First-principles data

When a fluorine-for-oxygen substitution in yttrium oxytungstate in P2_12_12_1, #19 (Wyck. 4a, frac. coords. 0.08 0.84 0.03, most defect-favoring growth limit) is calculated with r²SCAN with HSE06 band edges, the defect formation energy at the valence band maximum (q = +1) is -3.18 eV, the defect formation energy at the valence band maximum (q = 0) is 0.92 eV and the defect formation energy at the valence band maximum (q = -1) is 6.68 eV.

When an aluminum-for-silicon substitution in niocalite (Ca7NbSi4O17F) (Wyck. 2a, frac. coords. 0.03 0.43 0.45, most defect-favoring growth limit) is calculated with r²SCAN with HSE06 band edges, the defect formation energy at the valence band maximum (q = 0) is 1.86 eV and the defect formation energy at the valence band maximum (q = -1) is 2.97 eV.

We ran r²SCAN with HSE06 band edges on a samarium-for-aluminum substitution in Al2GeO4F2 in Pnma, #62 (in the growth environment that most promotes this defect) and found that its defect formation energy at the valence band maximum (q = +1) is 1.99 eV, its defect formation energy at the valence band maximum (q = 0) is 3.26 eV, its defect formation energy at the valence band maximum (q = -1) is 9.75 eV and its defect formation energy at the valence band maximum (q = -2) is 15.62 eV.

When a selenium-for-tellurium substitution in InSiTe3 in C2/m, #12 (8j site at (0.24, 0.17, 0.74), most favorable growth conditions for the defect) is calculated with r²SCAN+rVV10 with HSE06 band edges, the defect formation energy at the valence band maximum (q = 0) is 0.09 eV.

When interstitial Be in HgBeSe2 in I-42d (in the growth that favours it most) is calculated with r²SCAN with HSE06 band edges, the defect formation energy at the valence band maximum (q = +2) is 0.15 eV and the defect formation energy at the valence band maximum (q = 0) is 3.59 eV.

We ran r²SCAN with HSE06 band edges on interstitial Al in AlF3 in Cmcm (in the growth that favours it most) and found that its defect formation energy at the valence band maximum (q = +3) is -13.11 eV, its defect formation energy at the valence band maximum (q = +2) is -8.39 eV, its defect formation energy at the valence band maximum (q = +1) is -4.13 eV, its defect formation energy at the valence band maximum (q = 0) is 4.36 eV and its defect formation energy at the valence band maximum (q = -1) is 14.73 eV.

When a tellurium-on-indium antisite in indium tellurate in P321, #150 (3f position, fractional coordinates 0.71, 0, 0.5, optimal growth conditions for forming this defect) is calculated with r²SCAN with HSE06 band edges (remark: further charges may be stable), the defect formation energy at the valence band maximum (q = +3) is -5.59 eV, the defect formation energy at the valence band maximum (q = +2) is -3.56 eV and the defect formation energy at the valence band maximum (q = +1) is -1.79 eV.

We ran r²SCAN with HSE06 band edges on a ruthenium-for-silicon substitution in sinoite (disilicon dinitride oxide) (in the growth environment that most promotes this defect) and found that its defect formation energy at the valence band maximum (q = +2) is 3.44 eV, its defect formation energy at the valence band maximum (q = +1) is 3.66 eV, its defect formation energy at the valence band maximum (q = 0) is 5.42 eV, its defect formation energy at the valence band maximum (q = -1) is 9.18 eV, its defect formation energy at the valence band maximum (q = -2) is 14.27 eV and its defect formation energy at the valence band maximum (q = -3) is 19.44 eV.